Simulation summary

* Ba4SeS3 (#221): PBE+D3(BJ) (remark: doubtful: it includes the strain energy of another functional's geometry) ΔH_mix relative to BaS (Fm-3m) and BaSe (Fm-3m) 10.13 meV per atom